DFT results

| Compound | System | Functional | Remark | Result |
|---|---|---|---|---|
| V_O defect in the TiN(001)–a-ZrO2–TiN(001) sandwich | 2.3 Å from the terminating plane of the electrode at interface 2, local bonding 1 Ti + 3 Zr, density per area 8.6×10¹³ cm⁻² | HSE06 | one site in one model; the defect moves or rebonds away from this site; includes a wider rearrangement of the stack; not checked against measurements | formation energy at the electrode's Fermi level (against O2 molecules) 5.00 eV; scavenging energy to move this site's O into the electrode (negative if favourable) (between the electrode's inner atoms) 6.57 eV; scavenging energy to move this site's O into the electrode (negative if favourable) (in a vacancy of N that the electrode already has) 0.98 eV; energy to move this site's O to the nearer interface (negative if favourable) 0.36 eV |
| substitutional C on the O site in a Mo(110)/monoclinic HfO2(010)/Mo(110) stack with 5.6 excess O atoms per nm² | site in the monoclinic-phase HfO2 film with 3 Hf bonds, 10.0 Å from the electrode's outermost plane at interface 1, 9.4×10¹³ cm⁻² | LAK | one site in one model; includes a wider rearrangement of the stack; a lone defect's would differ; not checked against measurements | formation energy at the electrode's Fermi level (against graphite and O2 molecules) 8.60 eV |